When a Σ = 9 (114) coincidence site lattice boundary in pure molybdenum is calculated with r²SCAN, the grain boundary excess volume is 0.292 Å and the resistance-area product is 0.866 fΩ m².

When B migration in the +1 charge state along Si³⁺–O–Si³⁺ at the Si(110)/SiO2 interface (model E, across site 21, Si–O–Si angle 139°) is calculated with HSE06, the defect formation energy E_form (atom referenced to its energy in c-Si, reference host in the same charge state) is 1.22 eV, the energy change ΔE of the diffusion jump is -0.150 eV and the migration energy is 1.59 eV.